Simulation summary

[DFT-r2SCAN] elemental gallium (Cmcm): formation energy = 0.08 eV/atom
[r²SCAN+U+rVV10] NaMgMnBr5 (C2/c): formation energy = -1.48 eV/atom
[DFT-r2SCAN] Zr3PdZn3 (Imm2): formation energy = -0.37 eV/atom
[r²SCAN+rVV10] Na4BiH (C2/m): formation energy = -0.37 eV/atom